ωB97M(2)//PBE0-D3(BJ) run on gas-phase reaction SeH(OMe) → SeH + OMe (remark: not checked against measurements) finished: bond dissociation enthalpy at 298 K = 217.6 kJ/mol
r2SCAN-D4//PBE0-D3(BJ) run on gas-phase reaction Ir(iPr-amd)(CO)2 → Ir(CO)2 + iPr-amd, iPr-amd: N,N'-diisopropylacetamidinato (remark: not checked against measurements; spin-orbit coupling is treated only roughly) finished: bond dissociation enthalpy at 298 K = 426.4 kJ/mol
PBE0-D3(BJ) run on gas-phase reaction ScFCl2 → ScCl2 + F (remark: not checked against measurements) finished: bond dissociation enthalpy at 298 K = 635.2 kJ/mol, reaction entropy at 298 K and 1 bar = 130 J/(mol K)
PBE0-D3(BJ) run on gas-phase reaction GaH3(NH3) → GaH3 + NH3 (remark: this method missed its lab check) finished: bond dissociation enthalpy at 298 K = 85.6 kJ/mol, reaction entropy at 298 K and 1 bar = 127 J/(mol K)